| Compound | Space group | Case | Theory | Remark | Result |
|---|---|---|---|---|---|
| ordered Hf0.5Zr1.5P | I4mm, No. 107 | - | r²SCAN+SOC | - | density of states within about 0.2 eV of the Fermi energy 0.529 states/eV per atom |
| Cu2ZnSiSSe3 | Cm | +0.8% biaxial strain in the (001) plane | DFT (PBEsol) | - | lowest Γ-point phonon frequency excluding acoustic modes (imaginary reported as negative) 64.15 cm⁻¹ |
| BaMg3O4 | Pm-3m | - | DFT (r2SCAN) | doubtful | hole effective mass (harmonic mean over directions) 0.630 m_e |
| intermetallic TaW4 | R-3m, No. 166 | - | DFT (PBEsol) | - | formation energy per atom -0.08 eV/atom |
| Mg2La4TlGaN2 | I4/mmm, No. 139 | - | PET-OMat-S (machine-learned potential) | - | GH 39.36 GPa; Young's modulus E in the Hill approximation 97.90 GPa; highest Γ-point phonon frequency of the simulation cell 373.3 cm⁻¹; Voigt-Reuss-Hill Poisson ratio ν_VRH 0.243; polycrystalline longitudinal sound velocity 4.261 km/s; speed of sound (shear waves, polycrystal) 2.481 km/s |
| InAl3N2As2 | P3m1, No. 156 | at p = 5 GPa | PET-MAD-S 1.6 (machine-learned potential) | without LO-TO splitting | highest optical phonon frequency at Γ 734 cm⁻¹ |
| InGa2P3 (indium gallium phosphide) | I-4m2, No. 119 | (001) plane strained biaxially by +1.2% | MS1 | - | atomic volume 22.6 A^3/atom |
| Sr2CuO2Cl | R-3m | - | r²SCAN+rVV10 | doubtful | conduction-band effective mass 0.67 m_e |
| Rb2NbMnF6 (rubidium niobium manganese fluoride) | Fm-3m, No. 225 | - | DFT (r2SCAN) | - | lowest Γ-point phonon frequency excluding acoustic modes (imaginary reported as negative) 52.66 cm⁻¹ |
| InGa2AlSb4 (indium gallium aluminum antimonide) | R3m, No. 160 | - | DFT (r2SCAN) | - | crystal density 5.216 g/cc; ⟨dNN⟩ 2.680 Å; cell length a 4.420 Å; unit-cell edge length c 43.36 Å; mean bond length between the Sb site and its 4 nearest neighbours 2.709 Å |
| Li3MoO3F3 | R3, No. 146 | (0001) plane strained biaxially by -2% | DD-PBE0 | - | theoretical minimum direct band gap 7.439 eV |
| Ba3MoO6 (barium molybdenum oxide) | C2/m, No. 12 | - | DD-RSH-CAM | - | theoretical electronic band gap 4.37 eV |